Calculated properties

compound, system, theory, remark, largest Δd(Al-C) on adsorption [Å], largest Δd(C-O) on adsorption [Å]
AlMe2(OiPr) adsorbed on bare C54-TiSi2(001), "coverage 0.64 per nm², intact", r²SCAN+rVV10, "the thin slab distorts; the surface is metastable, as it has a lower form; a bond of the surface opens", 0.139, 0.034